Calculated properties

| Crystal | Space group | Functional | ΔEf [eV per atom] | experiment |
|---|---|---|---|---|
| orthorhombic Ir2PrSi2 | Pnma | r²SCAN | -1.0 | - |
| Ti2ZnAl3 | Cmmm | r²SCAN | -0.4 | - |
| monoclinic Al7Ga3Se15 | Cm | r²SCAN | -0.9 | - |
| cubic H3LiPd | Pm-3m | r²SCAN | -0.3 | - |
| rhombohedral Co7Hf5MgNbSb8Ti | R3m | r²SCAN | -0.6 | - |
| monoclinic GePbSnTe3 | Cm | r²SCAN | -0.2 | - |
| tetragonal Cu2O4Zn | I4_1/amd | r2SCAN+U | -0.9 | - |
| trigonal Ga6Mo3S17Se6Te5W8 | P3 | r2SCAN+rVV10 | -0.7 | - |
| trigonal Mo2S4Se2W | P3m1 | HSE06+D3 | -0.9 | - |
| monoclinic O5P2 | C2/c | PBE0 | -2.0 | P4O10 (phase not stated): formation enthalpy = -2984 kJ/mol (298 K, relative to white P) |
| ScBe2C2 | P-3m1 | r²SCAN | -0.3 | - |
| half-Heusler LuPtSb | F-43m | r2SCAN+rVV10 | -0.7 | - |